Se substituting for I (site 1 of 2) in RbKPb2I6 (R3) (1 in 18) was studied in vdW-DF-C09 (remark: doubtful: it includes the strain energy of another functional's geometry), where its substitution energy equals 2.14 eV.

Bi incorporated on the Ru sublattice in K1 O6 Ru2 Sc1 (Imm2) (sublattice concentration 1/6) was studied in DFT-HSE06 (remark: doubtful: it includes the strain energy of another functional's geometry), where its substitution energy equals 0.34 eV.

Zr incorporated on the Ta sublattice (site 2 of 4) in As1 Nb4 P7 Ta4 (Cm) (sublattice concentration 1/8) was studied in DFT-HSE06, where its substitution energy equals -0.36 eV.

Ag incorporated on the Mg sublattice in Ba1 Mg1 Sr2 (C2/m) (sublattice concentration 1/8) was studied in DFT-HSE06 (remark: doubtful: it includes the strain energy of another functional's geometry), where its substitution energy equals -0.15 eV.

Cl incorporated on the Se sublattice (4-fold site) in Ba1 Cu1 Sc1 Se3 (Cmcm) (sublattice concentration 1/18) was studied in DFT-r2SCAN, where its substitution energy equals 0.33 eV.

Ni substituting for Cu in LaYPdCu (F-43m) (1 in 8) was studied in DFT-r2SCAN, where its substitution energy equals -0.12 eV.

Zn incorporated on the Cu sublattice (next to 3 Cu and 3 Si) in Ca2 Cu4 Ge1 Si1 (P3̄m1) (sublattice concentration 1/16) was studied in DFT-HSE06, where its substitution energy equals 0.22 eV.

Within r2SCAN+rVV10, Bi incorporated on the Pb sublattice (site 3 of 5) in Pb5 S2 Sn1 Te4 (Pm) (sublattice concentration 1/10) is found to have a substitution energy of 1.20 eV.